Simulation summary

baddeleyite (zirconia), point defect V(O), O sublattice position coordinated by 4 Zr atoms, mean separation 2.21 Å, total spin magnetization 0 μB (charge state 0), 1 μB (charge state -1) / DD-r2SCAN (remark: from an extrapolated curve; such values missed their lab check) / E_rel (q = -1, from the q = 0 geometry) 0.66 eV / dimensionless Huang–Rhys coupling constant S for the defect relaxing in charge state -1 from its charge 0 geometry 14
monolayer HfS2 supported by a polar CuInP2S6 monolayer, √3×√3 HfS2 on the Cu-free side of the 1×1 polar layer, rotated 30°, polar layer strained to match and polarized away from the interface / rev-vdW-DF2 with spin-orbit coupling (remark: not checked against measurements) / valence band maximum relative to the vacuum above (at Γ in the supercell's folded zone) -6.455 eV / contribution of layer 1 from the bottom to the valence band maximum 1 % / contribution of layer 2 from the bottom to the valence band maximum 99 % / conduction band minimum relative to the vacuum above (at M in the supercell's folded zone) -5.357 eV / layer 1 character of the conduction-band minimum (bottom layer = 1) 2 % / layer 2 character of the conduction-band minimum (bottom layer = 1) 98 %
the reaction BH3* → BH2* + H* on Rh(211) / rev-vdW-DF2 (remark: this method missed its lab check) / activation energy from the adsorbed reactant 0.21 eV / apparent activation energy relative to the gas-phase reactant -2.52 eV
reaction 53/3 CuAl2(s) + Cu(dmap)2(g) → 2/3 Al2O3(s) + 10/3 Al4C3(s) + 56/3 CuAl(s) + 2 AlN(s) + 12 H2(g), dmap: 1-dimethylamino-2-propoxide / rev-vdW-DF2 (remark: this method missed its lab check, putting depositions too far uphill) / electronic reaction energy ΔEr -14.65 eV / ΔrG at 200 °C, pi = 1 bar for every gas -22.40 eV / ΔrG at 300 °C, pi = 1 bar for every gas -23.42 eV / ΔrG at 400 °C, pi = 1 bar for every gas -24.47 eV
perovskite (SrTiO3)_4 containing 3 substitutional Ba at Sr positions, lowest arrangement found, (110) film at -2% biaxial strain, space group Pmm2, pseudocubic axes a ≤ b / PBEsol (remark: not checked against measurements; for one orientation of the dopants; omits the quantum motion that keeps real SrTiO3 non-polar; includes local shifts around the defects) / site-averaged Ti polar displacement δa 0.098 Å / mean polar off-centring of titanium along the b axis 0.098 Å / average polar displacement of Ti along c 0.000 Å
SiO2/strained-Si0.75Ge0.25(001) (in-plane lattice constant of Si), Si atom (bonded to 1 O at 1.68 Å and 2 Si at 2.37 to 2.41 Å; 1.4 Å from the defect's centre; 0.6 Å into the Si0.75Ge0.25 from the interface) at an O vacancy (charge 0; 0.2 Å into the Si0.75Ge0.25 from the interface) in a stack / HSE06 ΔSCF (remark: atoms' shifts narrowly missed their lab check; one small model of the interface; the alloy is an ordered stand-in; the frozen core made Si's shifts 12% too large in test molecules) / ΔEB(Si 2p) with respect to the mean EB inside the Si0.75Ge0.25 without the defect 1.38 eV
one Sc atom on free-standing graphene with a divacancy whose 4 rim atoms are replaced by N / HSE06+rVV10 on r2SCAN+rVV10 geometries (remark: the same calculation in r2SCAN+rVV10 missed its lab check) / depth of the deepest binding site below the free-atom energy (positive if bound) 8.30 eV / transition-state energy for penetration relative to the free atom -7.34 eV / ΔE_min (ref. adatom on pristine sheet) -7.10 eV / ETS for penetration vs. adatom on the pristine sheet -6.15 eV
gas-phase dissociative electron attachment e⁻ + ZrCl3(NMe2) → ZrCl3⁻ + NMe2 / PBE0-D3(BJ)//ωB97X-D3(BJ) (remark: not checked against measurements; a ground state's spin is unsure) / reaction threshold energy from thermochemistry at 0 K 2.48 eV
reaction Ta(Cp)* → Ta* + (Cp)* on Si-terminated TaSi2(10-12) / optB88-vdW//rev-vdW-DF2 (remark: this method puts whole depositions too far uphill) / reaction energy with each species adsorbed separately 2.50 eV
aluminum antimonide (AlSb), point defect Ru(Al) / HSE06 (remark: a charge may not be stable) / 300 K emission peak width (FWHM) for capture of a VBM hole by the -1 charge state 0.23 eV
amorphous GaZnO_x (Ga/Zn = 5/1), Zn atom (bonded to 4 O and 1 H; to 5 O without the defect; 2.11 Å from the defect) at an O vacancy holding two H (charge +2; as one H on metal and a hydroxyl; the missing O was bonded to 2 Ga and 2 Zn; nearest metals Ga at 1.8 Å, Zn at 2.2 Å, Ga at 2.3 Å, Zn at 2.5 Å and Ga at 3.2 Å) / HSE06 on r2SCAN geometries (remark: such values missed their lab check; a learned potential made the glass) / QCC C_Q for Zn-67 12.7 MHz
low-density amorphous InGaZnO4 (5.24 g/cm³), In atom (bonded to 6 O; 2.87 Å from the defect) at interstitial H (charge +1; as a hydroxyl; nearest metals Ga at 2.5 Å, Zn at 2.7 Å, In at 2.9 Å, Ga at 3.0 Å and In at 3.0 Å) / r²SCAN (remark: such values missed their lab check, which had only other elements; a learned potential made the glass) / ¹¹⁵In quadrupolar coupling constant C_Q -208 MHz / quadrupolar asymmetry parameter ηQ 0.88
a-In–Ga–Zn–O with cation ratio In:Ga:Zn = 2:2:1, O atom (neighbours In at 2.12 Å (which has 5 O), In at 2.15 Å (5 O), In at 2.27 Å (6 O), In at 2.40 Å (5 O); 2.55 Å from the defect) at interstitial H (charge -1; as H on metal; nearest metals In at 1.9 Å, In at 2.0 Å, In at 2.8 Å, In at 3.1 Å and In at 3.4 Å) / r²SCAN (remark: such values missed their lab check; a learned potential made the glass; usually not the lowest form at this charge) / ¹⁷O quadrupolar coupling constant C_Q 2.32 MHz / quadrupolar asymmetry parameter ηQ 0.76
Mo5Al22 [Fdd2, #43] / RPBE//rev-vdW-DF2 / heat of formation at 298 K from harmonic phonons -0.244 eV per atom
aqueous cleavage of the In-O bond of In(OH)2(H2O)-OSn(OH)3 (a cluster model of an oxide of In, Ga, Zn or Sn, such as IGZO or ITO) by HCl, 3 additional explicit water molecules, 1 M preassociated etchant, incoming ligand binds to the metal first / PBE0-D3(BJ)/SMD//B3LYP-D4 (remark: this method missed its lab check; the metal has fewer neighbors than in many solids, so may react far more easily than its film; the metal may hold too few waters; ωB97M-V's barriers on metals are below measured ones; forms with a further bridge, which can be much lower, were left out) / Gibbs free energy of activation ΔG‡ at 25 °C for the greatest climb from the reactants or any previously reached minimum 39.3 kJ mol⁻¹ / log10 k (Eyring, per bond, k in s⁻¹, 25 °C, 1 M preassociated etchant) 5.9
hydroxylated monoclinic HfO2(-111), with 2.3 terminal OH and 2.3 bridging OH per nm², C atom (bonded to 3 H and N; one of 8 alike) of intact adsorbed Hf(NMe2)4, coverage 0.76 per nm² / r2SCAN ΔSCF on r2SCAN+rVV10 geometries (remark: its lab check passed, but had no case like this; at best metastable, as a reacted form is lower) / C 1s binding energy (referenced to the vacuum level of the adsorbate-free surface, calibrated to one measured line) 290.22 eV